DFT results

Compound  System  Functional  Remark  Result
amorphous 5:1:3 indium-gallium-zinc oxide  Zn atom (bonded to 4 O; 3.39 Å from the defect) at interstitial H (charge -1; as a hydroxyl; nearest metals Zn at 2.4 Å, Zn at 2.4 Å, In at 2.7 Å, In at 2.7 Å and Ga at 2.7 Å)  r²SCAN  such values missed their lab check; a learned potential made the glass; it may ionize in a larger cell; metals trap two of the electrons, and in HSE06 such forms are almost never as stable as charge +1  nuclear quadrupole coupling constant C_Q of ⁶⁷Zn -17.9 MHz; electric-field-gradient (EFG) asymmetry η 0.48
unsupported (0001) slab of corundum-type α-Al2O3 (space group R-3c) containing 5 cation layers  indices based on a 4.8 × 4.8 × 13.0 Å unit cell, bare surfaces  one-shot HSE06 on r2SCAN+rVV10 orbitals and geometries  not checked against measurements  surface energy (mean of both faces) 1.7 J/m^2; energy relative to the bulk α (corundum, R-3c) phase 426.2 meV per cation
NO* → N* + O* on Al-terminated RuAl(100)  -  optB88-vdW//rev-vdW-DF2  not checked against measurements  reaction energy with each species adsorbed separately -1.89 eV
interstitial Cl in amorphous In-Ga-Zn oxide (In:Ga:Zn = 1:4:1)  at a site where it rests at charge -1 as a chloride ion, with Cl bonded to Ga at 2.30 Å, In at 2.55 Å, Fermi level at the conduction band minimum, against ½Cl2  r²SCAN  a learned potential made the glass; not checked against measurements; one site in one model; includes a lasting rearrangement of the glass  E_f (q = -1) -0.75 eV